Computed values

| Crystal | System | Method | Remark | Initial-state contribution to the Zn 1s binding energy shift from the average over Zn atoms in the defect-free film [eV] | Zn 1s binding energy shift in the initial-state approximation, relative to the same atom without the defect [eV] |
|---|---|---|---|---|---|
| amorphous InGaZnO4 cooled from the melt at 270 K/ps | Zn atom (bonded to 3 O; to 4 O without the defect; 2.43 Å from the defect) at an O vacancy holding one H (charge -1; as H on metal; the missing O was bonded to 1 In, 1 Ga and 2 Zn; nearest metals Ga at 1.9 Å, Zn at 2.4 Å, Zn at 2.5 Å, In at 2.9 Å and Ga at 3.4 Å) | DFT-r2SCAN | not checked against measurements; a learned potential made the glass; it may ionize in a larger cell; metals trap two of the electrons, and in HSE06 such forms are almost never as stable as charge +1; without the cell's charged background, about 0.2 eV higher per unit of positive charge; with the core hole its sign may differ | -0.06 | 0.56 |
| amorphous In-Ga-Zn oxide (In:Ga:Zn = 1:3:6) | Zn atom (bonded to 4 O; to 5 O without the defect; 2.11 Å from the defect) at an O vacancy holding two H (charge +2; as one H on metal and a hydroxyl; the missing O was bonded to 1 Ga and 3 Zn; nearest metals Ga at 1.8 Å, Zn at 2.1 Å, Zn at 2.3 Å, Zn at 2.8 Å and Zn at 3.3 Å) | DFT-r2SCAN | not checked against measurements; a learned potential made the glass; the structure isn't a minimum in HSE06; without the cell's charged background, about 0.2 eV higher per unit of positive charge; with the core hole its sign may differ | 0.79 | 0.40 |
| amorphous Ga-Zn-O with Ga:Zn = 1:5 | Zn atom (bonded to 4 O; 2.74 Å from the defect) at an O vacancy (charge +2; the missing O was bonded to 1 Ga and 2 Zn; nearest metals Zn at 2.3 Å, Zn at 2.6 Å, Zn at 2.7 Å, Zn at 2.7 Å and Ga at 3.1 Å) | DFT-r2SCAN | not checked against measurements; a learned potential made the glass; includes a lasting rearrangement of the glass; without the cell's charged background, about 0.2 eV higher per unit of positive charge; with the core hole its sign may differ | -0.15 | 0.51 |
| amorphous Ga-Zn-O with Ga:Zn = 1:2 | Zn atom (bonded to 4 O; 3.25 Å from the defect) at interstitial H (charge -1; as H on metal; nearest metals Zn at 1.7 Å, Zn at 1.7 Å, Zn at 2.8 Å, Ga at 2.8 Å and Zn at 3.1 Å) | DFT-r2SCAN | not checked against measurements; a learned potential made the glass; usually not the lowest form at this charge; without the cell's charged background, about 0.2 eV higher per unit of positive charge; with the core hole its sign may differ | -0.12 | -0.07 |
| amorphous indium gallium zinc oxide with an atomic ratio of In:Ga:Zn = 2:1:2 | Zn atom (bonded to 3 O; 3.65 Å from the defect) at interstitial H (charge +1; as a hydroxyl; nearest metals In at 2.6 Å, Zn at 2.7 Å, In at 2.7 Å, In at 2.7 Å and In at 2.8 Å) | DFT-r2SCAN | not checked against measurements; a learned potential made the glass; without the cell's charged background, about 0.2 eV higher per unit of positive charge; with the core hole its sign may differ | 0.30 | 0.05 |
| amorphous indium gallium zinc oxide with an atomic ratio of In:Ga:Zn = 5:1:6 | Zn atom (bonded to 4 O; 3.53 Å from the defect) at an O vacancy holding one H (charge -1; as H on metal; the missing O was bonded to 1 In, 1 Ga and 1 Zn; nearest metals Ga at 1.8 Å, Zn at 2.1 Å, In at 2.7 Å, In at 3.0 Å and Zn at 3.0 Å) | DFT-r2SCAN | not checked against measurements; a learned potential made the glass; it may ionize in a larger cell; metals trap two of the electrons, and in HSE06 such forms are almost never as stable as charge +1; includes a lasting rearrangement of the glass; without the cell's charged background, about 0.2 eV higher per unit of positive charge; with the core hole its sign may differ | 0.27 | 0.14 |
| amorphous indium gallium zinc oxide with an atomic ratio of In:Ga:Zn = 5:1:3 | Zn atom (bonded to 4 O; 3.85 Å from the defect) at interstitial H (charge -1; as H on metal; nearest metals In at 1.8 Å, In at 2.1 Å, Zn at 2.3 Å, In at 3.2 Å and In at 3.3 Å) | DFT-r2SCAN | not checked against measurements; a learned potential made the glass; usually not the lowest form at this charge; includes a lasting rearrangement of the glass; without the cell's charged background, about 0.2 eV higher per unit of positive charge; with the core hole its sign may differ | 0.58 | -0.01 |
| amorphous In-Zn-O with In:Zn = 1:3 | Zn atom (bonded to 4 O; 3.83 Å from the defect) at an O vacancy (charge 0; the missing O was bonded to 1 In and 3 Zn; nearest metals Zn at 1.6 Å, Zn at 1.8 Å, In at 1.9 Å, Zn at 3.1 Å and Zn at 3.2 Å) | DFT-r2SCAN | not checked against measurements; a learned potential made the glass; it may ionize in a larger cell; with the core hole its sign may differ | 0.18 | -0.11 |
| amorphous indium gallium zinc oxide with an atomic ratio of In:Ga:Zn = 2:1:1 | Zn atom (bonded to 4 O; 3.05 Å from the defect) at interstitial H (charge -1; as H on metal; nearest metals In at 1.8 Å, In at 2.3 Å, Zn at 2.4 Å, Zn at 3.0 Å and Zn at 3.1 Å) | DFT-r2SCAN | not checked against measurements; a learned potential made the glass; usually not the lowest form at this charge; without the cell's charged background, about 0.2 eV higher per unit of positive charge; with the core hole its sign may differ | -0.24 | -0.28 |
| amorphous indium gallium zinc oxide with an atomic ratio of In:Ga:Zn = 1:1:4 | Zn atom (bonded to 4 O; 3.80 Å from the defect) at an O vacancy holding one H (charge -1; as H on metal; the missing O was bonded to 1 Ga and 2 Zn; nearest metals Ga at 1.9 Å, Zn at 2.0 Å, Zn at 2.5 Å, Zn at 3.5 Å and Zn at 3.6 Å) | DFT-r2SCAN | not checked against measurements; a learned potential made the glass; metals trap two of the electrons, and in HSE06 such forms are almost never as stable as charge +1; includes a lasting rearrangement of the glass; without the cell's charged background, about 0.2 eV higher per unit of positive charge; with the core hole its sign may differ | 0.24 | -0.02 |
| amorphous In-Zn oxide (In:Zn = 1:1) | Zn atom (bonded to 4 O; 3.94 Å from the defect) at an O vacancy (charge +2; the missing O was bonded to 3 In and 1 Zn; nearest metals Zn at 2.1 Å, In at 2.2 Å, In at 2.5 Å, In at 2.7 Å and Zn at 3.4 Å) | DFT-r2SCAN | not checked against measurements; a learned potential made the glass; without the cell's charged background, about 0.2 eV higher per unit of positive charge; with the core hole its sign may differ | -0.28 | 0.23 |